Task: estimate the CCSD(T)//ωB97X-D3(BJ) result for the gas-phase dissociative ionization e⁻ + La(SMe)3 → La(SMe)2⁺ + SMe + 2 e⁻ (remark: not checked against measurements).
Answer: thermochemical threshold at 0 K 9.11 eV

Task: estimate the rev-vdW-DF2 result for the formation of SiH2Cl* and H* from SiH3Cl* on the Ni/Si-terminated NiSi(111) slab with Cl preadsorbed at an areal density of 6.9 nm⁻² (lateral cell area: 1.16 nm²) (remark: this method missed its lab check on clean surfaces' barriers; the layer rearranges into a higher form than its reference, and a lower one may exist).
Answer: transition-state energy relative to the separately adsorbed products 0.63 eV

Q: What does rev-vdW-DF2//r²SCAN+rVV10 give for the etch reaction ZrF4(s) + Hacnac(g) → ZrF3(acnac)(g) + HF(g) (acnac = 4-iminopent-2-en-2-olate) of periodic bulk crystal of ZrF4 (C2/c) (remark: only r2SCAN+rVV10 has a lab check's verdict)?
A: The overall reaction energy, normalised to the number of atoms removed is 1.83 eV.

Q: What does r²SCAN+rVV10//rev-vdW-DF2 give for EtCp adsorbed on Si-terminated NiSi2(111) precovered with 15.6 Si per nm² (lateral cell area: 1.15 nm²) (remark: the same calculation in rev-vdW-DF2 missed its lab check on clean surfaces)?
A: The formation energy ΔEf with respect to gaseous CH4 and H2 is 6.64 eV.

Task: estimate the DLPNO-CCSD(T)/CBS//B3LYP-D4 plus ωB97M-V/SMD solvation result for the oxidative reaction of H2O2 with the Si–H bond of the silicon model cluster SiH(SiH3)2–H in aqueous medium ([etchant] = 1 mol/L, no additional explicit waters, single-step oxidation) (remark: this method missed its lab check).
Answer: free energy of the pre-reaction complex with respect to the isolated reactants at 25 °C 25.4 kJ mol⁻¹, relative free energy of the TS (Si-H and O-O cleavage with Si-O and H-O formation, separated reactants = 0, 25 °C) 178.3 kJ mol⁻¹ and product-complex free energy at 25 °C, referenced to the free reactants -403.2 kJ mol⁻¹

Q: What does rev-vdW-DF2 on r²SCAN+rVV10 geometries give for one HF molecule on suspended monolayer h-BN containing an 16-atom pore of four rings fused as in pyrene, edged by 10 atoms each terminated with one H (side-asymmetric relaxed defect, upper side defined by convention) (remark: r2SCAN+rVV10 missed its lab check on the few such cases measured)?
A: The adsorption energy (in its physisorption well on the way out below, negative if bound) is -0.295 eV and the adsorption energy (in its physisorption well on the upper side on the way in, negative if bound) is -0.238 eV.

Task: estimate the r2SCAN result for a gadolinium atom occupying a gallium lattice site (GdGa) in gallium phosphide (GaP) (remark: this charge state isn't settled).
Answer: nearest-neighbor Gd-P distance (charge state 0) 2.61 Å and Δr(Gd) from the lattice site, q = 0 0.33 Å

Q: What does ωB97X-D3(BJ) give for the encounter complex for gas-phase formation of Mo(N(CH3)2)Br3 and SiH3Br from MoBr4 and SiH3N(CH3)2 by ligand exchange (triplet spin state)?
A: The ΔS(298 K, 1 bar) relative to separated reactants is -186.9 J/(mol K), the q_Hirshfeld (first reactant fragment) is -0.10 e and the Nα − Nβ on the first reactant fragment is 1.95.

Task: estimate the rev-vdW-DF2 result for the reaction Si3H8* → SiH3SiH2SiH2* + H* on Si-terminated tetragonal MoSi2(112) precovered with 3.6 (Cp) per nm² (lateral cell area: 1.65 nm²) (remark: this method missed its lab check on clean surfaces' barriers; the layer rearranges into a higher form than its reference, and a lower one may exist; the search may have missed a lower arrangement of the layer; the clean surface's cell may differ in width; it binds differently on the clean surface).
Answer: coverage-induced shift of the transition-state energy from its clean-surface value, both relative to the gas phase 0.92 eV

Q: What does r²SCAN molecular dynamics give for one impact of a neutral 25 eV Xe atom on rearranged form of amorphous SiO2 with F (incident along the normal, on a line that passes 0.56 Å from F 1.4 Å below the top and 0.92 Å from Si 2.3 Å below the top, slab at 0 K, at the moment of the greatest force on the projectile) (remark: the total energy wasn't well conserved; one trajectory, not a mean; a learned potential made the glass)?
A: The Ek(projectile) is 18.23 eV.

Q: What does HSE06 ΔSCF on r²SCAN+rVV10 geometries give for a surface O atom (bonded to H and 2 Ti; donating an H bond to O; 1.2 Å below the adsorbate-free surface's top heavy atom; one of 2 alike) beside the adsorbed product of the step O-H* + Zr(NMe2)4 → O-Zr(NMe2)3* + HNMe2 on (001)-oriented anatase TiO2 after surface hydroxylation (4.7 × 10¹⁴ terminal OH groups/cm²) (adsorption density 0.78 nm⁻²) (remark: its lab check passed, but had no case like this; the real surface's full reconstruction is left out; the product may have lower forms)?
A: The O 1s core ionization energy (relative to the vacuum level of the surface with no adsorbate, calibrated using one experimental peak) is 536.70 eV and the ΔBE(O 1s) vs. the substrate peak is 0.94 eV.

Q: What does rev-vdW-DF2 give for the reaction SiH3CH3* → SiH2CH3* + H* on Ni-terminated δ-Ni2Si(100) (axes b < a < c) precovered with 13.4 Si per nm² (lateral cell area: 1.05 nm²) (remark: not checked against measurements; the surface itself rearranges)?
A: The ΔE_rxn (species adsorbed separately) is -1.28 eV.

Task: estimate the r²SCAN ΔSCF result for a Ga atom (with a share of the trapped electrons; neighbours O at 1.88, 1.93 and 2.01 Å; nearest metal Zn at 2.54 Å; 1.52 Å from the defect) at an O vacancy (charge 0; the missing O was bonded to 1 In, 2 Ga and 1 Zn; nearest metals Ga at 1.5 Å, Zn at 1.8 Å, In at 2.3 Å, Ga at 2.8 Å and Zn at 3.1 Å) in a-InGaZnO (In:Ga:Zn = 1:4:1) (remark: not checked against measurements; a learned potential made the glass).
Answer: core-electron binding energy shift ΔCEBE of Ga 2p from the Ga mean in the defect-free film -0.49 eV

Task: estimate the r²SCAN+rVV10 result for layered perovskite Sr5Ti4O13 (Ruddlesden-Popper) with 2 K in place of Sr and 2 Ta in place of Ti for every 2 formula units (lowest-energy configuration found, zero stress, SG C2, ideal RP-cell axes a ≤ b) (remark: not checked against measurements; includes local shifts around the defects).
Answer: avg. Ti polar shift ∥ a 0.000 Å, average polar displacement of Ti along b 0.000 Å and mean polar off-centring of titanium along the c axis 0.003 Å

Task: estimate the r²SCAN + T-matrix and Boltzmann transport result for a copper interstitial defect (Cu_i) in silicon (Si) (neutral charge state, 1 unpaired electron, defect concentration 1 × 10²⁰ cm⁻³) (remark: this method missed its lab check; leaves out scattering by the defect's spin or reorientation; sensitive to a small gap between the defect's levels).
Answer: mode-averaged phonon-defect scattering rate at 1 THz with only the interatomic force constants (IFCs) perturbed 0.049 ns⁻¹, mode-averaged phonon-defect scattering rate at 1.5 THz with only the interatomic force constants (IFCs) perturbed 0.29 ns⁻¹, mode-averaged phonon-defect scattering rate at 2 THz with only the interatomic force constants (IFCs) perturbed 1.2 ns⁻¹, mode-averaged phonon-defect scattering rate at 3 THz with only the interatomic force constants (IFCs) perturbed 42 ns⁻¹, mode-averaged phonon-defect scattering rate at 4 THz with only the interatomic force constants (IFCs) perturbed 81 ns⁻¹ and mode-averaged phonon-defect scattering rate at 6 THz with only the interatomic force constants (IFCs) perturbed 21 ns⁻¹

Q: What does LAK on r²SCAN geometries give for a Zn atom (bonded to 4 O; 3.02 Å from the defect) at an O vacancy holding one H (charge +1; as H on metal; the missing O was bonded to 3 Ga; nearest metals Ga at 1.8 Å, Ga at 1.9 Å, Ga at 2.5 Å, Zn at 3.4 Å and Zn at 3.6 Å) in a-Ga-Zn-O (cation ratio Ga:Zn = 1:2) (remark: such values missed their lab check; a learned potential made the glass; includes a lasting rearrangement of the glass)?
A: The ⁶⁷Zn NQCC (C_Q) is 11.4 MHz.